Computed values

The etch step (*O)Si(OH)3 + H2O(g) + H2O(g) → *OH + H2O(g) + Si(OH)4(g) (H2O breaking the last Si-O back bond, with a second H2O as the proton's relay; once the site has reacted with 2 H2O) on α-quartz SiO2(10-10) with 7.6 vicinal silanols per nm² (in-plane cell area of 1.31 nm²) was studied in transition-state theory on HSE06-D3(BJ)//r2SCAN+rVV10 with a CCSD(T) cluster correction (remark: r2SCAN+rVV10 missed its lab check on barriers; a higher saddle may lie on the way; other bonds change too; the products lie above the transition state), where its log10 k (k in s⁻¹, reaction from the adsorbed state, 25 °C) equals -17.6, its log10 k (k in s⁻¹, reaction from the adsorbed state, 250 °C) equals -5.1 and its log10 k (k in s⁻¹, reaction from the adsorbed state, 600 °C) equals 1.5.